Computed values

* Zn4HgTe5 (space group I-4, tetragonal): HSEsol calculated least direct gap 1.72 eV, calculated band gap with spin-orbit coupling 1.40 eV, density 6.30 g/cm³, energy above competing phases 3 meV/atom